Calculated properties

Formula	Symmetry	System	Functional	Remark	Lattice thermal conductivity reduction at 300 K [%]	1/κ_defective − 1/κ_pristine at 300 K [m K/kW]
3C-SiC	F-43m	Sc on C's site, charge +3, Sc relaxed off the site, like an interstitial beside a vacancy, no free-carrier scattering, 1e20 defects/cm³	r²SCAN + T-matrix and Boltzmann transport	this method missed its lab check on dopants that give free carriers; the defect's scattering is probably a little low; rough, as an atom is too loosely held to be harmonic	75	5.8